Computed values

DFT-r2SCAN gives Ti36SnSi17N18 (space group P-6m2) a net spin moment of 0.00 μB/atom.
r2SCAN+rVV10 gives the (110) surface of Hg4BeSe5 (space group I-4) a specific surface energy of 0.44 J m⁻².
DFT-r2SCAN predicts that the (010) surface of Sc7HfV7O28(CO4) (space group Cm) has a specific surface energy of 1.36 J m⁻².
DFT-r2SCAN predicts that NdPt3Be2 (space group Cmmm) has a theoretical density of 12.93 g cm⁻³, a decomposition energy (negative if stable) of 176 meV atom⁻¹ and a D(EF) of 0.44 per eV per atom.